Relaxed structures from a DFT study of C on As's site next to Sn on In's site in InGaAs2 (P-4m2); In and Ga in alternate (001) planes (the real alloy is mostly random)

They can include metastable forms, forms that only their symmetry keeps from distorting, and reference structures, such as a clean host or a free molecule. Many lattices were held, and may come from another functional. Learned potentials proposed many of the starting structures, and made any amorphous part.

A supercell with the defect (107 As, 1 C, 54 Ga, 53 In and 1 Sn atoms), relaxed in r2SCAN:
216
Lattice="12.459 -12.459 0 12.459 12.459 0 0 0 17.7673" pbc="T T T"
In 8.295 -4.152 0.012
In 16.623 -4.152 0.012
In 4.15 -4.141 0.011
In 20.768 -4.141 0.01
In 8.298 0.006 0.005
In 12.459 -0.015 0.007
In 16.62 0.006 0.005
In 4.161 4.125 0.03
In 20.756 4.125 0.03
In 8.296 4.153 0.006
In 12.459 4.172 0.008
In 16.622 4.153 0.006
In 12.459 8.372 0.004
In 12.459 -12.168 0.224
Sn 12.459 -8.572 0.225
C 12.459 -10.321 1.576
As 12.459 -6.303 1.59
As 8.306 -6.233 1.61
As 16.611 -6.233 1.61
As 4.14 -2.063 1.608
As 8.3 -2.073 1.611
As 12.459 -2.112 1.605
As 16.618 -2.073 1.611
As 20.778 -2.063 1.608
As 4.027 2.068 1.63
As 8.263 2.079 1.614
As 12.459 2.078 1.608
As 16.655 2.079 1.614
As 20.89 2.068 1.63
As 8.305 6.234 1.609
As 16.613 6.233 1.609
As 12.459 6.269 1.601
As 12.459 10.471 1.591
Ga 10.735 -10.362 2.73
Ga 14.183 -10.362 2.73
Ga 10.373 -6.264 2.977
Ga 14.544 -6.264 2.977
Ga 6.231 -6.231 2.961
Ga 6.214 -2.08 2.956
Ga 10.378 -2.087 2.958
Ga 14.54 -2.087 2.958
Ga 18.704 -2.08 2.956
Ga 6.152 2.071 2.954
Ga 10.364 2.074 2.957
Ga 14.553 2.074 2.957
Ga 18.766 2.071 2.954
Ga 6.228 6.228 2.962
Ga 10.384 6.237 2.959
Ga 14.534 6.237 2.959
Ga 10.404 10.401 2.964
Ga 14.513 10.401 2.964
As 2.017 0.069 4.225
As 22.901 0.069 4.225
As 10.427 -8.368 4.251
As 14.49 -8.368 4.251
As 6.227 -4.154 4.314
As 10.39 -4.167 4.306
As 14.528 -4.167 4.306
As 18.69 -4.154 4.314
As 6.21 -0.002 4.308
As 10.377 -0.006 4.311
As 14.541 -0.006 4.311
As 18.708 -0.002 4.308
As 6.213 4.149 4.308
As 18.704 4.149 4.308
As 10.378 4.155 4.311
As 14.539 4.155 4.311
As 10.385 8.316 4.311
As 14.533 8.316 4.311
In 8.348 -8.332 5.877
In 12.459 -8.288 5.909
In 16.569 -8.332 5.876
In 8.309 -4.16 5.916
In 12.459 -4.154 5.925
In 16.609 -4.16 5.916
In 4.149 -4.143 5.92
In 20.769 -4.143 5.921
In 4.094 0.035 5.861
In 8.29 0.003 5.913
In 12.459 0.003 5.917
In 16.627 0.003 5.914
In 20.823 0.035 5.861
In 8.294 4.154 5.914
In 12.459 4.155 5.917
In 16.623 4.154 5.913
In 12.459 8.31 5.921
In 12.459 12.448 5.899
As 12.459 -10.381 7.51
As 8.321 -6.251 7.507
As 16.597 -6.251 7.507
As 12.459 -6.228 7.535
As 8.301 -2.077 7.523
As 12.459 -2.074 7.531
As 16.617 -2.077 7.523
As 4.136 -2.044 7.5
As 20.781 -2.044 7.5
As 4.138 2.076 7.518
As 8.299 2.079 7.527
As 12.459 2.079 7.529
As 16.619 2.079 7.527
As 20.779 2.076 7.519
As 8.3 6.233 7.526
As 12.459 6.232 7.531
As 16.618 6.234 7.526
As 12.459 10.388 7.529
Ga 10.395 -10.387 8.875
Ga 14.523 -10.387 8.875
Ga 6.241 -6.238 8.874
Ga 10.382 -6.237 8.881
Ga 14.536 -6.237 8.881
Ga 18.677 -6.238 8.874
Ga 2.077 -2.075 8.878
Ga 6.217 -2.073 8.872
Ga 10.378 -2.081 8.883
Ga 14.54 -2.081 8.883
Ga 18.701 -2.073 8.872
Ga 6.217 2.072 8.876
Ga 10.379 2.074 8.881
Ga 14.539 2.074 8.881
Ga 18.701 2.073 8.876
Ga 10.379 6.228 8.882
Ga 14.539 6.228 8.883
Ga 10.382 10.384 8.878
As 10.386 -8.312 10.237
As 14.532 -8.313 10.237
As 6.232 -4.156 10.239
As 10.379 -4.161 10.24
As 14.539 -4.161 10.24
As 18.685 -4.156 10.239
As 2.073 0.001 10.237
As 6.217 0.001 10.241
As 10.379 -0.003 10.237
As 14.539 -0.003 10.237
As 18.701 0.001 10.24
As 22.844 0.001 10.237
As 6.218 4.149 10.239
As 18.7 4.149 10.239
As 10.379 4.151 10.237
As 14.539 4.151 10.237
As 10.379 8.308 10.237
As 14.539 8.308 10.237
In 12.459 -8.32 11.847
In 12.459 -4.153 11.846
In 0 0.002 11.849
In 8.299 0 11.843
In 12.459 0.003 11.843
In 16.618 0 11.843
In 8.3 4.157 11.844
In 12.459 4.156 11.845
In 16.618 4.157 11.844
In 12.459 8.313 11.846
In 8.317 -8.311 11.854
In 16.6 -8.311 11.854
In 8.312 -4.168 11.864
In 16.606 -4.169 11.864
In 4.15 -4.138 11.857
In 20.768 -4.138 11.857
In 4.141 0.009 11.858
In 20.777 0.008 11.858
As 12.459 -10.385 13.466
As 8.336 -6.252 13.488
As 16.582 -6.252 13.488
As 12.459 -6.24 13.458
As 4.131 -2.061 13.477
As 8.299 -2.077 13.455
As 12.459 -2.076 13.455
As 16.618 -2.078 13.455
As 20.787 -2.061 13.477
As 4.134 2.084 13.478
As 8.301 2.079 13.455
As 12.459 2.079 13.455
As 16.617 2.079 13.455
As 20.784 2.083 13.478
As 8.298 6.234 13.456
As 12.459 6.233 13.455
As 16.62 6.234 13.456
As 12.459 10.389 13.461
Ga 6.238 -6.233 14.815
Ga 18.68 -6.233 14.815
Ga 6.22 -2.077 14.811
Ga 10.379 -2.076 14.805
Ga 14.538 -2.076 14.805
Ga 18.697 -2.077 14.811
Ga 2.059 2.034 14.844
Ga 22.859 2.034 14.844
Ga 6.224 2.07 14.811
Ga 10.381 2.075 14.809
Ga 14.537 2.075 14.809
Ga 18.694 2.07 14.811
Ga 10.38 6.23 14.81
Ga 14.538 6.23 14.81
Ga 10.41 10.403 14.847
Ga 14.508 10.403 14.848
Ga 10.424 -6.242 14.852
Ga 14.494 -6.242 14.852
As 6.225 -4.154 16.164
As 10.374 -4.153 16.17
As 14.544 -4.153 16.17
As 18.693 -4.154 16.164
As 2.007 0.012 16.242
As 6.222 -0.003 16.165
As 10.379 -0.003 16.167
As 14.539 -0.003 16.167
As 18.695 -0.003 16.165
As 22.911 0.012 16.242
As 6.215 4.149 16.164
As 18.702 4.149 16.164
As 10.377 4.153 16.167
As 14.541 4.153 16.167
As 10.383 8.308 16.169
As 14.534 8.308 16.169
As 10.446 -8.352 16.253
As 14.472 -8.352 16.253
In 12.459 -4.191 17.752
In 4.141 0.021 17.765
In 20.776 0.021 17.764
